Calculated properties

* ScP<sub>2</sub>S<sub>6</sub> in R3: r2SCAN+rVV10 average on-site force constant of Sc 129 N/m, average on-site force constant of P 299 N/m, average on-site force constant of S 142 N/m
* BaPb2IF5 in P4/nmm: r2SCAN average on-site force constant of Ba 83 N/m, average on-site force constant of Pb 114 N/m, average on-site force constant of I 30 N/m, average on-site force constant of F 64 N/m